Crystal  Space group  System  Functional  Remark  Result
PtNb  Pmma, no. 51  +5.4% [010]/[001] shear strain  PET-OMat-S (machine-learned potential)  -  lowest Γ-point phonon frequency excluding acoustic modes (imaginary reported as negative) 78.15 1/cm
Li2InGaSe4  I-4  at 8 GPa  DFT (r2SCAN)  without LO-TO splitting  ω_max(Γ) 493 1/cm